DFT results

According to SevenNet-l3i5 (machine-learned potential), MgHg3O4 (space group Cmmm) has a volume of 14.0 Å³/atom. At the r2SCAN+D3(BJ) level, the Ca-Zr-Ir-Al compound CaZrIr2Al (space group I-4m2, #119) shows a formation energy of -0.79 eV/atom. At the SevenNet-l3i5 (machine-learned potential) level, PdAuIn2 (space group P4/mmm) (at 10 GPa) (remark: doubtful: it relaxed to a cell whose proportions differ from the given one's by over 8%; without LO-TO splitting) shows a highest zone-center phonon frequency of 149 cm-1. According to PBEsol, AuPd2In (space group P4/mmm) has an elastic constant C13 of 142.9 GPa, an elastic constant C33 of 223.5 GPa, an elastic constant C44 of 85.86 GPa, a Drude plasma energy (mean over directions) of 3.886 eV, a Drude plasma energy (in the basal plane) of 3.507 eV and a Drude plasma energy (along c) of 4.551 eV. At the r2SCAN level, AgSO3 (space group P21/m) (remark: doubtful: two programs disagree under PBEsol) shows a lattice constant a of 5.762 Å. According to PBEsol, nickel vanadium fluoride (NiVF6) (space group R-3, #148) (remark: not the ground state) has a formation energy of -2.37 eV/atom. At the HSE06 level, indium (space group R-3m, #166) shows a density of states within about 0.2 eV of the Fermi level of 0.430 states/eV per atom. According to r2SCAN, lead mercury sulfide (PbHgS2) (space group P3m1, #156) (on the lattice of CdHgS2) (remark: without LO-TO splitting) has a highest zone-center phonon frequency of 324 cm-1. According to sX-LDA, magnesium telluride (space group P4_2/mnm, #136) has a calculated band gap of 2.65 eV. As measured, MgTe (phase not stated) has a band gap of 3.49 eV. At the r2SCAN+SOC level, vanadium niobium phosphide (VNbP2) (space group Pmc2_1, #26) shows a volume of 14.9 Å³/atom. According to LDA, the Na-Ca-Bi compound NaCaBi (space group F-43m, #216) (remark: without LO-TO splitting) has a highest zone-center phonon frequency of 169 cm-1. At the SCAN level, In2GaTe3 (space group P-3m1) (-1% biaxial strain in the (0001) plane) shows a calculated band gap of 0.00 eV. At the HSE06+D3(BJ) level, WSTe (space group Pm, #6) shows a highest zone-centre vibration of the computed cell of 422.2 cm⁻¹. According to LC-ωPBE, Ga2TaNbO8 (space group Cmmm) has a calculated smallest direct gap of 8.875 eV. According to r2SCAN, rocksalt indium arsenide has a density of states within about 0.4 eV of the Fermi level of 0.499 states/eV per atom and a highest zone-centre vibration of the computed cell of 171.7 cm⁻¹. At the r2SCAN level, Cd3BeSeTe3 (space group Pmm2, #25) shows a mean electron effective mass of 0.12 m_e. At the PET-OMAD-S (machine-learned potential) level, the Nb-Ti-Mo compound NbTi2Mo3 (space group Amm2, #38) shows a shear modulus (Hill average) of 34.44 GPa, a Young's modulus (Hill average) of 96.80 GPa, a Poisson's ratio (Hill average) of 0.405, a longitudinal speed of sound in a polycrystal of 5.076 km/s, a transverse speed of sound in a polycrystal of 2.024 km/s and an elastic Debye temperature of 272.7 K. According to PBEsol, Ga2AlN2As (space group P3m1) (at 6 GPa) (remark: without LO-TO splitting) has a highest zone-center phonon frequency of 705 cm-1. At the r2SCAN+D3(BJ) level, PtTiS2Se2 (space group P3m1, #156) (-3% uniaxial strain along [1-100]) shows a mean transverse strain of 0.996 %. According to HISS, TaW3Mo4 (space group Pmmm) (+0.75% biaxial strain in the (100) plane) has a calculated band gap of 0.00 eV. According to SCAN+rVV10, HgCd2Mg2SeTe4 (space group Cm, #8) (-3% biaxial strain in the (010) plane) has a volume of 31.6 Å³/atom. At the PBE0+SOC level, Cd5SSe3Te (space group R3m, #160) (-2.4% uniaxial strain along [11-20]) shows a volume of 29.1 Å³/atom. At the evGW@r2SCAN level, LaNbS4 (space group I41/a) shows a calculated band gap of 2.89 eV. At the HISS level, NbRh3 (space group Pm-3m) (-2% biaxial strain in the (111) plane) shows a calculated band gap of 0.00 eV.